First-principles data

Formula  System  Functional  Remark  BE(Mo 3d5/2) relative to the Fermi edge with single-line experimental calibration [eV]  Binding energy offset of the molybdenum 3d5/2 photoemission peak from the substrate's own peak [eV]  Mo 3d5/2 initial-state shift vs. the substrate line [eV]  Final-state contribution to the Mo 3d5/2 core-level shift relative to the substrate peak [eV]
bare (110)-oriented molybdenum surface  surface Mo atom (bonded to 10 Mo, and to C and Ru of the adsorbate; level with the adsorbate-free surface's top heavy atom) beside intact adsorbed (2,4-dimethylpentadienyl)(ethylcyclopentadienyl)ruthenium, coverage 0.89 per nm²  r2SCAN ΔSCF on r2SCAN+rVV10 geometries  its lab check passed, but had no case like this; partly dissociated, with a bond stretched by over 18%  227.79  -0.10  -0.04  -0.06